Q: What does PBEsol ΔSCF on r2SCAN+rVV10 geometries give for a surface Si atom (bonded to 4 Ni and Si, and to Si of the adsorbate; 0.1 Å above the adsorbate-free surface's top heavy atom) beside reacted Si2Cl6 (split into Cl4Si2 (on Ni and Si) and 2 × Cl (on Si)) on NiSi(010) (clean surface, Pnma indexing, b = shortest axis) (surface coverage 0.89 nm⁻²) (remark: its lab check passed, but had no case like this; the thin slab distorts; the surface is metastable, as it has a lower form; other products may be lower)?
A: The core-level Si 2p3/2 binding energy (from the Fermi level, calibrated to one measured line) is 99.21 eV and the core-level Si 2p3/2 binding-energy shift (relative to the substrate's own line) is -0.55 eV.

Task: estimate the RPBE ΔSCF on r2SCAN+rVV10 geometries result for a surface Ir atom (bonded to 9 Ir, and to C of the adsorbate; 0.1 Å above the adsorbate-free surface's top heavy atom; one of 2 alike) beside intact adsorbed RuCp2 on bare (111)-oriented iridium surface (surface coverage 0.98 nm⁻²) (remark: its lab check passed, but had no case like this; partly dissociated, with a bond stretched by over 18%; at best metastable, as a reacted form is lower).
Answer: core-level Ir 4f7/2 binding energy (from the Fermi level, calibrated to one measured line) 60.53 eV and core-level Ir 4f7/2 binding-energy shift (relative to the substrate's own line) -0.28 eV